DFT results

Q: What does r2SCAN+rVV10 give for β-phase Si3N4(0001) with 6.0 NH2 and 6.0 NH per nm² and 5.3 HCl per nm² adsorbed on it (1.50 nm² cell) (remark: from a provisional projection)?
A: The pre-modification mean ICOHP of the back bonds to N that survive, at surface Si that becomes bonded to 1 added Cl is -8.21 eV and the mean ICOHP of the intact Si–N back bonds after modification, for surface Si bonded to 1 added Cl is -8.28 eV.